Calculations on K2LuTlI6 [R3] with MVS yield an electron band mass of 0.75 m_0.
Calculations on Al₂PSb [Cm] with r²SCAN+SOC yield a formation energy per atom of -0.45 eV per atom.